{"formula": "AsH₃-adsorbed α-quartz SiO₂ (0001) surface, 9.7 geminal silanol groups/nm²", "case": "molecular adsorption, coverage 0.70 nm⁻²", "xc": "ωB97M-V//r2SCAN+rVV10", "remark": "the same calculation in r2SCAN+rVV10 missed its lab check", "adsorption energy, negative when adsorption is favourable [eV]": -0.25}